crystal & symmetry & system & functional & result & experiment \\
\hline
Ga₅NP₄ & I4̄ & - & r2SCAN & mean atomic volume 18.1 Å^3/atom & - \\
Sc₂S₃ & C2/m & - & GAM & formation enthalpy -1.47 eV/atom & Sc2S3 (Fddd): formation enthalpy -1171.5 kJ/mol (298 K) \\
SnCsF₂Br & Cm & +0.75% uniaxial strain along [010] & LDA & calculated direct band gap 2.849 eV & - \\
ordered In₀.₂₅Al₀.₇₅P & Amm2 & at 1.5 GPa & r2SCAN & distance from In to its farthest first-shell neighbor 2.504 Å; relative volume change -1.693 % & - \\